We ran PBEsol on cubic ZnZr3 (Pm-3m) (remark: doubtful) and found that its mean carrier speed at the Fermi energy is 2.909 10⁵ m/s.